Computed values

With r²SCAN+rVV10, we obtain for CH3F/Mo(110), clean surface (0.89 intact molecules per nm²) a substrate deformation energy E_def,sub of 0.04 eV, an adsorbate deformation energy of 0.02 eV, an interaction energy between the deformed adsorbate and the deformed surface of -0.52 eV, a ΔEc,nl on adsorption (nonlocal dispersion term) of -0.18 eV, a ΔZPE of adsorption of 0.03 eV and a highest harmonic wavenumber of the adsorbate of 3156 cm⁻¹.